Calculated properties

YSi3 [I4/mmm, no. 139], Sc_{Y} (17-fold site), site fraction 1/8 by PET-OMat-S (machine-learned potential) → energy of substitution 0.42 eV
wolframite InTaO4 [P2/c, no. 13], Y_{In}, site fraction 1/4 by LDA (remark: doubtful: it includes the strain energy of another functional's geometry) → energy of substitution -5.36 eV